{"formula": "CaLaPd6", "sg": "P4/mmm", "xc": "r2SCAN meta-GGA", "net spin moment [μB/atom]": 0.00}
{"formula": "wurtzite BeSe", "sg": "P63mc", "xc": "r2SCAN meta-GGA", "effective mass of electrons [mₑ]": 0.39}
{"formula": "PtCu2Be9", "sg": "P-4m2", "case": "H_{i} defect", "xc": "r2SCAN meta-GGA", "remark": "in a cell of 24 atoms", "binding energy of a single interstitial H atom [eV]": -1.00, "partial atomic volume of a single added H atom [Å^3]": 3.6}
{"formula": "anhydrite II (CaSO4)", "xc": "HSEsol", "calculated band gap Eg [eV]": 8.14}